{"compound": "the reaction Ru(EtCp)2* → Ru(cyclo[C(CHCH3)CHCHCHCH])(EtCp)* + H* on Ru(0001) precovered with 0.6 (EtCp) per nm²", "system": "1.59 nm² cell", "method": "harmonic transition-state theory on RPBE//rev-vdW-DF2", "remark": "may be too fast, as any rise to the separated fragments isn't counted; the reactant is unbound in this method, so this means little", "log10(kf/s⁻¹) at 200 °C": 4.6, "log10(kf/s⁻¹) at 300 °C": 6.1, "log10(kf/s⁻¹) at 400 °C": 7.1}